* Cu4SnSb (F-43m), Mg_Sn defect, substituted fraction x = 1/4: r2SCAN D(E) averaged from about 0.4 eV below to about 0.4 eV above EF 0.314 states/eV per atom
* Sc3MnC3 (Cmcm): PBEsol lowest Γ-point phonon frequency excluding acoustic modes (imaginary reported as negative) 149.7 cm⁻¹
* PdAuSn6Sb2 (C2), (100) surface, 17.4 Å film: r2SCAN D(E) averaged from about 0.2 eV below to about 0.2 eV above EF 0.373 states/eV per atom
* ordered In0.25Al0.75As0.125Sb0.875 (P3m1), V_Sb⁰ defect (site 5 of 7), 48-atom supercell, elemental reference states: PBEsol (remark: doubtful) energy of formation 3.29 eV
* In2AlNP2 (Imm2), (010) surface plane, 3.9 Å slab: HSE06 IP 4.92 eV
* BaAu2GaAl (I-4m2), (100) surface, 8.9 Å film: r2SCAN surface energy γ 0.87 J/m^2
* Nb2Mn3Si (P63/mmc): PET-OMat-S (machine-learned potential) shear modulus (VRH average) 86.59 GPa, Young's modulus E in the Hill approximation 223.2 GPa, C11 285.7 GPa, C12 129.7 GPa, C13 106.2 GPa, C33 327.7 GPa
* KMgSbCl6 (P312): OFR2 (remark: doubtful) reciprocal of the direction-averaged inverse hole effective mass 5.408 m_e
* Co3Ga (Fm-3m), Ir substituting for Co (next to 8 Co), 1 in 24: GAM (remark: doubtful: it includes the strain energy of another functional's geometry) ΔE_sub 0.15 eV
* HfZrTaS6 (P312), Ta_i⁰ defect, 27-atom supercell, elemental reference states: LDA (remark: doubtful: it includes the strain energy of another functional's geometry) energy of formation -1.10 eV
* Bi3InSe6 (Cmc21), (100) surface plane, 11.5 Å slab: HSE12s IP 5.65 eV
* TiSTe (P2/m), sheet, 4 layers: r2SCAN+D3(BJ) work function Φ 5.19 eV
* MoSSe (Pmmn), free-standing 2D crystal, 4-layer-thick film: r2SCAN+D3(BJ)-ATM E_vac − E_CBM 4.29 eV
* MgSe (Pmmn), S_Se defect (site 2 of 2), S doping level: 2.78%: HSE06 computed largest gap near EF 3.563 eV, computed energy of the lowest unoccupied state relative to the highest occupied state 3.563 eV [experiment: undoped MgSe (zincblende, F-43m): band gap 4.0 eV]
* BeP2 (P41212), Li_Be defect, substituted fraction x = 1/16: r2SCAN (remark: doubtful) net magnetic moment of the simulation cell (spin only) 0.333 μB, maximum site-projected spin moment 0.049 μB
* La3Al2O7 (I4/mmm), Sn_Al defect, substituted fraction x = 1/8: r2SCAN D(E) averaged from about 0.4 eV below to about 0.4 eV above EF 0.130 states/eV per atom
* ordered In0.6Ga0.4P (C2): PBEsol (remark: doubtful) static relative permittivity 13.9
* V5CrPd2 (P-4m2): rev-vdW-DF2 (remark: doubtful) net magnetic moment μ 0.07 μB per atom
* Zr2Al3 (Fdd2), W_Zr defect, substituted fraction x = 1/12: r2SCAN+rVV10 D(E) averaged from about 0.4 eV below to about 0.4 eV above EF 0.429 states/eV per atom
* CoPt2 (I4/mmm), (100) surface plane, 6.7 Å slab: HISS (remark: doubtful: it includes the strain energy of another functional's geometry) surface energy γ 2.04 J/m^2
* Eu2PBr (R-3m), (11-20) surface plane, 8.4 Å slab: HSE06 (remark: doubtful) E_vac − E_CBM 2.41 eV
* ordered Mg0.5Zn0.5O (P4/nmm), (100) surface plane, 9.0 Å slab: LDA (remark: doubtful: it includes the strain energy of another functional's geometry) surface energy γ 2.17 J/m^2
* Pt4Pd3Al (C2/m), Cd_Al defect, substituted fraction x = 1/4: HSE06 ΔE_sub 2.34 eV
* cubic Cs2AgFeCl6, (110) surface plane, 10.7 Å slab: HSE06 (remark: not the ground state) nearest-neighbor distance averaged over all atoms 2.662 angstrom, film thickness measured between the outermost atomic centers 10.62 angstrom, shortest interatomic distance 2.252 angstrom
* Rh7Co (Fm-3m): HISS (remark: not the ground state) D(E) averaged from about 0.4 eV below to about 0.4 eV above EF 0.663 states/eV per atom, DOS spin polarization near EF -1.50 %, maximum site-projected spin moment 2.598 μB
* BaRh2Sb (R-3m): r2SCAN+rVV10+SOC E_f -0.60 eV atom⁻¹
* Ag2HgGeSe3Te (Cm), (010) surface plane, 12.6 Å slab: HSE06 computed lowest direct band-gap energy E_dir 1.399 eV
* Au5In2 (C2/c), (001) surface plane, 3.8 Å slab: HISS computed bandgap 0.00 eV
* BaAgF6 (R-3m), (11-20) surface, 11.3 Å film: BLYP computed bandgap 0.00 eV
* MnAg7AuCu2 (Cm): LDA (remark: doubtful: it includes the strain energy of another functional's geometry) formation energy referenced to the C2/m phases of MnAu8Cu2 and MnAg8Cu2 -12.66 meV atom⁻¹
* CrRu2Co (P4/mmm), V_Cr⁰ defect, 32-atom supercell, elemental reference states: r2SCAN (remark: doubtful) energy of formation 3.55 eV
* ScAgZnAl (F-43m), Ga substituting for Al, 1 in 8: PBEsol ΔE_sub 0.15 eV